HSE06 gives an N vacancy with added F near the interface of Al2O3 on GaN(0001) (4.1 Å into the GaN from interface 1, the Ga face, (0001), of GaN against Al2O3) (remark: one site in one model; this method missed its lab check) a Fermi-contact term A$_{iso}$ for Ga-69, atom of highest spin density, q = +1 of 1586.2 MHz.